Computed values

loss of one Cl atom from adsorbed MoCl5 to the Mo(110) surface, leaving MoCl4* and Cl*, at a NH precoverage of 5.3 per nm², lateral cell area: 1.12 nm²
functional: rev-vdW-DF2
remark: this method missed its lab check on clean surfaces' barriers; the layer rearranges into a higher form than its reference, and a lower one may exist; further bonds break past the saddle
energy of the activated complex relative to the reactant in the gas phase: -5.91 eV

the reaction Ru(C6H6)(chd)* → Ru(cyclo[CH2CHCHCHCHCH])(C6H6)* + H* on Ru(0001) precovered with 7.5 NH per nm², 1.59 nm² cell, chd: 1,3-cyclohexadiene
functional: RPBE//rev-vdW-DF2
remark: any barrier to entering the layer is left out
energy of the activated complex relative to the reactant in the gas phase: 1.80 eV

the reaction Ir(acac)3* → Ir(CH3C(O)CC(CH3)O)(acac)2* + H* on Ir(111) precovered with 1.2 acac per nm², 1.61 nm² cell, acac: acetylacetonate
functional: r2SCAN+rVV10//rev-vdW-DF2
remark: the same calculation in rev-vdW-DF2 missed its lab check on clean surfaces' barriers; any barrier to entering the layer is left out
energy of the activated complex relative to the reactant in the gas phase: -2.24 eV

the reaction MoO2Br2* → MoO2Br* + Br* on Si-terminated tetragonal MoSi2(112) precovered with 12.1 O per nm², 1.24 nm² cell
functional: rev-vdW-DF2
remark: this method missed its lab check on clean surfaces' barriers; the layer has a lower arrangement that the search missed; the surface itself rearranges; the layer rearranges into a higher form than its reference, and a lower one may exist; may include a further rebuilding of the surface
energy of the activated complex relative to the reactant in the gas phase: 0.39 eV

reaction Rh(acac)(cod)* → Rh(cyclo[CH2CH2CHCHCH2CHCHCH])(acac)* + H* on Rh(111) precovered with 10.2 Si per nm², 1.57 nm² cell, acac: acetylacetonate, cod: 1,5-cyclooctadiene
functional: optB88-vdW//rev-vdW-DF2
remark: the same calculation in rev-vdW-DF2 missed its lab check on clean surfaces' barriers; the barrier may be far too high, as the path may not begin at the reactant's lowest pose; the surface itself rearranges; only an estimate, as no saddle converged
energy of the activated complex relative to the reactant in the gas phase: -2.44 eV

elementary step Al(C2H5)3* → Al(C2H5)2* + C2H5* on the Al/Sc termination of Al3Sc(111) in the presence of 10.3 preadsorbed Sc atoms/nm², lateral cell area: 1.16 nm²
functional: r2SCAN+rVV10//rev-vdW-DF2
remark: the same calculation in rev-vdW-DF2 missed its lab check on clean surfaces' barriers; the saddle has no imaginary mode on a rigid slab; the surface itself rearranges; the program warned about an electronic state
energy of the activated complex relative to the reactant in the gas phase: -2.60 eV
transition-state energy relative to that on the clean surface, both referenced to the gas phase: -1.26 eV

TiI4* dissociation into TiI3* and I* on the Si-terminated C49-TiSi2(021) surface (a < c < b)
functional: RPBE//rev-vdW-DF2
remark: the saddle has no imaginary mode on a rigid slab; the surface itself rearranges; it probably has a faster way to split
energy of the activated complex relative to the reactant in the gas phase: -0.09 eV

reaction Ni(EtCp)2* → Ni(EtCp)* + (EtCp)* on Al/Ni-terminated NiAl(110)
functional: RPBE//rev-vdW-DF2
remark: the saddle is mainly another motion than the bond's breaking
energy of the activated complex relative to the reactant in the gas phase: 1.34 eV

decomposition of surface-bound SiHF3 to SiHF2* and F* on Ru/Si-terminated CsCl-type RuSi (110)
functional: rev-vdW-DF2
remark: this method missed its lab check; the barrier may be too low, as DFT didn't follow the whole path; it probably has a faster way to split; DFT didn't follow the whole path
energy of the activated complex relative to the reactant in the gas phase: 0.76 eV

SiClI3* -> SiI3* + Cl* on PtSi(011) with Si termination, in the b < a < c setting
functional: r2SCAN+rVV10//rev-vdW-DF2
remark: the same calculation in rev-vdW-DF2 missed its lab check; the path may rise further; it probably has a faster way to split; only an estimate, as no saddle converged
energy of the activated complex relative to the reactant in the gas phase: -0.72 eV

splitting of chemisorbed SiH3Br into adsorbed SiH2Br and a hydrogen adatom on Si-terminated WSi2(112) with the tetragonal structure
functional: RPBE//rev-vdW-DF2
energy of the activated complex relative to the reactant in the gas phase: 0.67 eV

the reaction CH3CH2CH2CH3* → CH3CH2CH2CH2* + H* on Al-terminated θ-CuAl2(001)
functional: RPBE//rev-vdW-DF2
energy of the activated complex relative to the reactant in the gas phase: 1.80 eV